With RPBE + Boltzmann transport with electron-phonon scattering, we obtain for D022 titanium trialuminide (I4/mmm) (remark: the same calculation in r2SCAN missed its lab check on Hall coefficients for a constant mean free path) an ordinary low-field Hall coefficient R_H for B ∥ a at 295 K (negative for electrons) of 0.370 ×10⁻¹⁰ m³/C, an ordinary weak-field Hall coefficient at 295 K with the field along the c axis (negative for electron-like carriers) of 2.04 ×10⁻¹⁰ m³/C, a low-field ordinary Hall constant at 295 K, averaged over field directions (positive if hole-like) of 0.926 ×10⁻¹⁰ m³/C and a phonon-limited Hall mobility at 295 K from direction-averaged transport coefficients of 8.6 cm2/V·s.

With r2SCAN + Boltzmann transport with a constant relaxation time, we obtain for AlB2-type zirconium diboride (after r2SCAN structural relaxation) (remark: this method missed its lab check on Hall coefficients for a constant mean free path) an ordinary low-field Hall coefficient R_H for B ∥ a at 295 K (negative for electrons) of -22.8 ×10⁻¹⁰ m³/C, an ordinary weak-field Hall coefficient at 295 K with the field along the c axis (negative for electron-like carriers) of -13.7 ×10⁻¹⁰ m³/C and a low-field ordinary Hall constant at 295 K, averaged over field directions (positive if hole-like) of -19.8 ×10⁻¹⁰ m³/C.

Calculations on Co2ZrSi2 (I4/mmm) (after r2SCAN structural relaxation) with r2SCAN + Boltzmann transport with a constant mean free path (remark: this method missed its lab check; the bands' parts of the mean Hall coefficient nearly cancel, so unequal scattering could change even its sign) yield an ordinary low-field Hall coefficient R_H for B ∥ a at 295 K (negative for electrons) of 0.402 ×10⁻¹⁰ m³/C, an ordinary weak-field Hall coefficient at 295 K with the field along the c axis (negative for electron-like carriers) of -0.050 ×10⁻¹⁰ m³/C and a low-field ordinary Hall constant at 295 K, averaged over field directions (positive if hole-like) of 0.251 ×10⁻¹⁰ m³/C.

Calculations on Ga4Pt13Y6 (Im-3m) (after r2SCAN structural relaxation) with LAK + Boltzmann transport with a constant mean free path (remark: the same calculation in r2SCAN missed its lab check; the mean Hall coefficient's sign depends on the scattering that is assumed) yield a weak-field ordinary Hall coefficient at 295 K of 0.001 ×10⁻¹⁰ m³/C.

Calculations on PtSbSe (P213) (after r2SCAN structural relaxation) with r2SCAN + Boltzmann transport with a constant mean free path (remark: this method missed its lab check; the mean Hall coefficient's sign depends on the scattering that is assumed; the bands' parts of the mean Hall coefficient nearly cancel, so unequal scattering could change even its sign) yield a weak-field ordinary Hall coefficient at 295 K of 1.85 ×10⁻¹⁰ m³/C.

Calculations on ScAu (Pm-3m) (r2SCAN structure) with HSE06 + Boltzmann transport with a constant mean free path (remark: the same calculation in r2SCAN missed its lab check; the lattice has imaginary phonons at 295 K in one or more functionals) yield a weak-field ordinary Hall coefficient at 295 K of 0.567 ×10⁻¹⁰ m³/C.

With r2SCAN + Boltzmann transport with a constant mean free path, we obtain for B2 RuTi (Pm-3m) (after r2SCAN structural relaxation) (remark: this method missed its lab check; the bands' parts of the mean Hall coefficient nearly cancel, so unequal scattering could change even its sign) a weak-field ordinary Hall coefficient at 295 K of 2.21 ×10⁻¹⁰ m³/C.

With LAK + Boltzmann transport with a constant relaxation time, we obtain for AgCa2Si3 (Fmmm) (r2SCAN-relaxed structure, a < b < c) (remark: the same calculation in r2SCAN missed its lab check on Hall coefficients for a constant mean free path; the mean Hall coefficient's sign depends on the scattering that is assumed; so anisotropic that a polycrystal's value can lie far from the mean) an ordinary low-field Hall coefficient R_H for B ∥ a at 295 K (negative for electrons) of -0.729 ×10⁻¹⁰ m³/C, a 295 K ordinary Hall coeff. (low field, B along b, − for electrons, + for holes) of -16.2 ×10⁻¹⁰ m³/C, an ordinary weak-field Hall coefficient at 295 K with the field along the c axis (negative for electron-like carriers) of 21.7 ×10⁻¹⁰ m³/C and a low-field ordinary Hall constant at 295 K, averaged over field directions (positive if hole-like) of 1.57 ×10⁻¹⁰ m³/C.

With LAK + Boltzmann transport with a constant relaxation time, we obtain for BaPd4B (Pnma) (r2SCAN structure, axes b < a < c) (remark: the same calculation in r2SCAN missed its lab check on Hall coefficients for a constant mean free path; the mean Hall coefficient's sign depends on the scattering that is assumed; so anisotropic that a polycrystal's value can lie far from the mean) an ordinary low-field Hall coefficient R_H for B ∥ a at 295 K (negative for electrons) of 12.0 ×10⁻¹⁰ m³/C, a 295 K ordinary Hall coeff. (low field, B along b, − for electrons, + for holes) of -5.00 ×10⁻¹⁰ m³/C, an ordinary weak-field Hall coefficient at 295 K with the field along the c axis (negative for electron-like carriers) of -8.02 ×10⁻¹⁰ m³/C and a low-field ordinary Hall constant at 295 K, averaged over field directions (positive if hole-like) of -0.353 ×10⁻¹⁰ m³/C.

Calculations on LaRu2As2 (I4/mmm) (r2SCAN structure) with PBEsol + Boltzmann transport with a constant relaxation time (remark: the same calculation in r2SCAN missed its lab check on Hall coefficients for a constant mean free path; so anisotropic that a polycrystal's value can lie far from the mean) yield an ordinary low-field Hall coefficient R_H for B ∥ a at 295 K (negative for electrons) of 2.10 ×10⁻¹⁰ m³/C, an ordinary weak-field Hall coefficient at 295 K with the field along the c axis (negative for electron-like carriers) of -4.84 ×10⁻¹⁰ m³/C and a low-field ordinary Hall constant at 295 K, averaged over field directions (positive if hole-like) of -0.217 ×10⁻¹⁰ m³/C.

With PBEsol + Boltzmann transport with a constant relaxation time, we obtain for D022 Ni3Ta (I4/mmm) (after r2SCAN structural relaxation) (remark: the same calculation in r2SCAN missed its lab check on Hall coefficients for a constant mean free path) an ordinary low-field Hall coefficient R_H for B ∥ a at 295 K (negative for electrons) of 1.41 ×10⁻¹⁰ m³/C, an ordinary weak-field Hall coefficient at 295 K with the field along the c axis (negative for electron-like carriers) of 3.14 ×10⁻¹⁰ m³/C and a low-field ordinary Hall constant at 295 K, averaged over field directions (positive if hole-like) of 1.99 ×10⁻¹⁰ m³/C.

Calculations on ullmannite (nickel antimony sulfide) (after r2SCAN structural relaxation) with r2SCAN + Boltzmann transport with a constant relaxation time (remark: this method missed its lab check on Hall coefficients for a constant mean free path; the mean Hall coefficient's sign depends on the scattering that is assumed; may not be converged) yield a weak-field ordinary Hall coefficient at 295 K of -9.32 ×10⁻¹⁰ m³/C.

Calculations on Sn2Ni4Sr (I4/mcm) (after r2SCAN structural relaxation) with r2SCAN+SOC + Boltzmann transport with a constant relaxation time (remark: the same calculation in r2SCAN missed its lab check on Hall coefficients for a constant mean free path) yield an ordinary low-field Hall coefficient R_H for B ∥ a at 295 K (negative for electrons) of -0.988 ×10⁻¹⁰ m³/C, an ordinary weak-field Hall coefficient at 295 K with the field along the c axis (negative for electron-like carriers) of -2.41 ×10⁻¹⁰ m³/C and a low-field ordinary Hall constant at 295 K, averaged over field directions (positive if hole-like) of -1.46 ×10⁻¹⁰ m³/C.

Calculations on Sn3AlZr5 (P63/mcm) (after r2SCAN structural relaxation) with r2SCAN+SOC + Boltzmann transport with a constant mean free path (remark: the same calculation in r2SCAN missed its lab check; so anisotropic that a polycrystal's value can lie far from the mean) yield an ordinary low-field Hall coefficient R_H for B ∥ a at 295 K (negative for electrons) of -0.387 ×10⁻¹⁰ m³/C, an ordinary weak-field Hall coefficient at 295 K with the field along the c axis (negative for electron-like carriers) of 5.34 ×10⁻¹⁰ m³/C and a low-field ordinary Hall constant at 295 K, averaged over field directions (positive if hole-like) of 1.52 ×10⁻¹⁰ m³/C.

With HSE06 + Boltzmann transport with a constant relaxation time, we obtain for Pd4Nb5P4 (I4/m) (after r2SCAN structural relaxation) (remark: the same calculation in r2SCAN missed its lab check on Hall coefficients for a constant mean free path) an ordinary low-field Hall coefficient R_H for B ∥ a at 295 K (negative for electrons) of 0.939 ×10⁻¹⁰ m³/C, an ordinary weak-field Hall coefficient at 295 K with the field along the c axis (negative for electron-like carriers) of 13.0 ×10⁻¹⁰ m³/C and a low-field ordinary Hall constant at 295 K, averaged over field directions (positive if hole-like) of 4.95 ×10⁻¹⁰ m³/C.

With PBEsol + Boltzmann transport with a constant relaxation time, we obtain for Ta2NiSe5 (Cmcm) (r2SCAN structure, axes a < b < c) (remark: the same calculation in r2SCAN missed its lab check on Hall coefficients for a constant mean free path; without dispersion, so weakly bound layers or chains may lie too far apart; the mean Hall coefficient's sign depends on the scattering that is assumed; so anisotropic that a polycrystal's value can lie far from the mean) an ordinary low-field Hall coefficient R_H for B ∥ a at 295 K (negative for electrons) of -68.1 ×10⁻¹⁰ m³/C, a 295 K ordinary Hall coeff. (low field, B along b, − for electrons, + for holes) of 46.1 ×10⁻¹⁰ m³/C, an ordinary weak-field Hall coefficient at 295 K with the field along the c axis (negative for electron-like carriers) of 7.75 ×10⁻¹⁰ m³/C and a low-field ordinary Hall constant at 295 K, averaged over field directions (positive if hole-like) of -4.74 ×10⁻¹⁰ m³/C.

Calculations on zirconium silicon telluride (P4/nmm) (after r2SCAN structural relaxation) with LAK + Boltzmann transport with a constant relaxation time (remark: the same calculation in r2SCAN missed its lab check on Hall coefficients for a constant mean free path; without dispersion, so weakly bound layers or chains may lie too far apart; so anisotropic that a polycrystal's value can lie far from the mean) yield an ordinary low-field Hall coefficient R_H for B ∥ a at 295 K (negative for electrons) of -5.53 ×10⁻¹⁰ m³/C, an ordinary weak-field Hall coefficient at 295 K with the field along the c axis (negative for electron-like carriers) of 0.936 ×10⁻¹⁰ m³/C and a low-field ordinary Hall constant at 295 K, averaged over field directions (positive if hole-like) of -3.38 ×10⁻¹⁰ m³/C.

Calculations on ReLu2C2 (Pnma) (r²SCAN meta-GGA geometry, axes labelled c, a, b from longest to shortest) with PBEsol + Boltzmann transport with a constant mean free path (remark: the same calculation in r2SCAN missed its lab check) yield an ordinary low-field Hall coefficient R_H for B ∥ a at 295 K (negative for electrons) of -3.02 ×10⁻¹⁰ m³/C, a 295 K ordinary Hall coeff. (low field, B along b, − for electrons, + for holes) of 14.2 ×10⁻¹⁰ m³/C, an ordinary weak-field Hall coefficient at 295 K with the field along the c axis (negative for electron-like carriers) of -1.80 ×10⁻¹⁰ m³/C and a low-field ordinary Hall constant at 295 K, averaged over field directions (positive if hole-like) of 3.11 ×10⁻¹⁰ m³/C.

With PBEsol + Boltzmann transport with a constant relaxation time, we obtain for CaRu2P2 (I4/mmm) (r2SCAN structure) (remark: the same calculation in r2SCAN missed its lab check on Hall coefficients for a constant mean free path) an ordinary low-field Hall coefficient R_H for B ∥ a at 295 K (negative for electrons) of 3.28 ×10⁻¹⁰ m³/C, an ordinary weak-field Hall coefficient at 295 K with the field along the c axis (negative for electron-like carriers) of -1.48 ×10⁻¹⁰ m³/C and a low-field ordinary Hall constant at 295 K, averaged over field directions (positive if hole-like) of 1.70 ×10⁻¹⁰ m³/C.

With r2SCAN + Boltzmann transport with a constant relaxation time, we obtain for PbGa5Ba5 (P-6m2) (after r2SCAN structural relaxation) (remark: this method missed its lab check on Hall coefficients for a constant mean free path; may not be converged) an ordinary low-field Hall coefficient R_H for B ∥ a at 295 K (negative for electrons) of 8.69 ×10⁻¹⁰ m³/C, an ordinary weak-field Hall coefficient at 295 K with the field along the c axis (negative for electron-like carriers) of -9.14 ×10⁻¹⁰ m³/C and a low-field ordinary Hall constant at 295 K, averaged over field directions (positive if hole-like) of 2.74 ×10⁻¹⁰ m³/C.

With r2SCAN + Boltzmann transport with a constant mean free path, we obtain for Th3P4-type La3Te4 (after r2SCAN structural relaxation) (remark: this method missed its lab check; without dispersion, so weakly bound layers or chains may lie too far apart) a weak-field ordinary Hall coefficient at 295 K of -13.4 ×10⁻¹⁰ m³/C.

Calculations on Sn5Na (P-421m) (after r2SCAN structural relaxation) with r2SCAN+SOC + Boltzmann transport with a constant relaxation time (remark: the same calculation in r2SCAN missed its lab check on Hall coefficients for a constant mean free path; so anisotropic that a polycrystal's value can lie far from the mean) yield an ordinary low-field Hall coefficient R_H for B ∥ a at 295 K (negative for electrons) of -7.08 ×10⁻¹⁰ m³/C, an ordinary weak-field Hall coefficient at 295 K with the field along the c axis (negative for electron-like carriers) of -0.578 ×10⁻¹⁰ m³/C and a low-field ordinary Hall constant at 295 K, averaged over field directions (positive if hole-like) of -4.91 ×10⁻¹⁰ m³/C.

With HSE06 + Boltzmann transport with a constant mean free path, we obtain for Mn5Si3-type Zr5Si3 (P63/mcm) (after r2SCAN structural relaxation) (remark: the same calculation in r2SCAN missed its lab check; a component's sign depends on the scattering that is assumed) an ordinary low-field Hall coefficient R_H for B ∥ a at 295 K (negative for electrons) of 0.530 ×10⁻¹⁰ m³/C, an ordinary weak-field Hall coefficient at 295 K with the field along the c axis (negative for electron-like carriers) of 11.4 ×10⁻¹⁰ m³/C and a low-field ordinary Hall constant at 295 K, averaged over field directions (positive if hole-like) of 4.17 ×10⁻¹⁰ m³/C.

With PBEsol + Boltzmann transport with a constant relaxation time, we obtain for Sn3Ca (Pm-3m) (after r2SCAN structural relaxation) (remark: the same calculation in r2SCAN missed its lab check on Hall coefficients for a constant mean free path; the lattice has imaginary phonons at 295 K in one or more functionals) a weak-field ordinary Hall coefficient at 295 K of 3.33 ×10⁻¹⁰ m³/C.

With PBEsol + Boltzmann transport with electron-phonon scattering, we obtain for Ag2Ba (P6/mmm) (remark: the same calculation in r2SCAN missed its lab check on Hall coefficients for a constant mean free path) an ordinary low-field Hall coefficient R_H for B ∥ a at 295 K (negative for electrons) of -5.23 ×10⁻¹⁰ m³/C, an ordinary weak-field Hall coefficient at 295 K with the field along the c axis (negative for electron-like carriers) of -7.40 ×10⁻¹⁰ m³/C, a low-field ordinary Hall constant at 295 K, averaged over field directions (positive if hole-like) of -5.95 ×10⁻¹⁰ m³/C and a phonon-limited Hall mobility at 295 K from direction-averaged transport coefficients of 41 cm2/V·s.

With LAK + Boltzmann transport with a constant relaxation time, we obtain for γ-Ni3Mo (crystal structure from r2SCAN, cell edges a, c, b in order of increasing length) (remark: the same calculation in r2SCAN missed its lab check on Hall coefficients for a constant mean free path; a component's sign depends on the scattering that is assumed; so anisotropic that a polycrystal's value can lie far from the mean) an ordinary low-field Hall coefficient R_H for B ∥ a at 295 K (negative for electrons) of 3.12 ×10⁻¹⁰ m³/C, a 295 K ordinary Hall coeff. (low field, B along b, − for electrons, + for holes) of 1.44 ×10⁻¹⁰ m³/C, an ordinary weak-field Hall coefficient at 295 K with the field along the c axis (negative for electron-like carriers) of 0.935 ×10⁻¹⁰ m³/C and a low-field ordinary Hall constant at 295 K, averaged over field directions (positive if hole-like) of 1.83 ×10⁻¹⁰ m³/C.

With r2SCAN + Boltzmann transport with a constant relaxation time, we obtain for SnBa (Cmcm) (r2SCAN-optimized geometry with lattice parameters c < a < b) (remark: this method missed its lab check on Hall coefficients for a constant mean free path; the mean Hall coefficient's sign depends on the scattering that is assumed; so anisotropic that a polycrystal's value can lie far from the mean) an ordinary low-field Hall coefficient R_H for B ∥ a at 295 K (negative for electrons) of 16.9 ×10⁻¹⁰ m³/C, a 295 K ordinary Hall coeff. (low field, B along b, − for electrons, + for holes) of 85.9 ×10⁻¹⁰ m³/C, an ordinary weak-field Hall coefficient at 295 K with the field along the c axis (negative for electron-like carriers) of 1.13 ×10⁻¹⁰ m³/C and a low-field ordinary Hall constant at 295 K, averaged over field directions (positive if hole-like) of 34.6 ×10⁻¹⁰ m³/C.

With PBEsol + Boltzmann transport with a constant mean free path, we obtain for Heusler InPd2Lu (after r2SCAN structural relaxation) (remark: the same calculation in r2SCAN missed its lab check; the mean Hall coefficient's sign depends on the scattering that is assumed) a weak-field ordinary Hall coefficient at 295 K of 0.867 ×10⁻¹⁰ m³/C.

Calculations on B2 HgLu (after r2SCAN structural relaxation) with r2SCAN + Boltzmann transport with a constant mean free path (remark: this method missed its lab check) yield a weak-field ordinary Hall coefficient at 295 K of 1.01 ×10⁻¹⁰ m³/C.

Calculations on rock-salt lanthanum antimonide (after r2SCAN structural relaxation) with LAK + Boltzmann transport with a constant mean free path (remark: the same calculation in r2SCAN missed its lab check; without dispersion, so weakly bound layers or chains may lie too far apart; its Fermi surface is small, so slight doping could change this greatly) yield a weak-field ordinary Hall coefficient at 295 K of -88.3 ×10⁻¹⁰ m³/C.

With LAK + Boltzmann transport with a constant relaxation time, we obtain for CrB-type vanadium monoboride (r2SCAN-optimized geometry with lattice parameters c < a < b) (remark: the same calculation in r2SCAN missed its lab check on Hall coefficients for a constant mean free path) an ordinary low-field Hall coefficient R_H for B ∥ a at 295 K (negative for electrons) of -6.91 ×10⁻¹⁰ m³/C, a 295 K ordinary Hall coeff. (low field, B along b, − for electrons, + for holes) of -3.45 ×10⁻¹⁰ m³/C, an ordinary weak-field Hall coefficient at 295 K with the field along the c axis (negative for electron-like carriers) of -10.8 ×10⁻¹⁰ m³/C and a low-field ordinary Hall constant at 295 K, averaged over field directions (positive if hole-like) of -7.04 ×10⁻¹⁰ m³/C.

With LAK + Boltzmann transport with a constant mean free path, we obtain for Cd2Hg (I4/mmm) (after r2SCAN structural relaxation) (remark: the same calculation in r2SCAN missed its lab check; the mean Hall coefficient's sign depends on the scattering that is assumed) an ordinary low-field Hall coefficient R_H for B ∥ a at 295 K (negative for electrons) of 0.884 ×10⁻¹⁰ m³/C, an ordinary weak-field Hall coefficient at 295 K with the field along the c axis (negative for electron-like carriers) of -0.297 ×10⁻¹⁰ m³/C and a low-field ordinary Hall constant at 295 K, averaged over field directions (positive if hole-like) of 0.490 ×10⁻¹⁰ m³/C.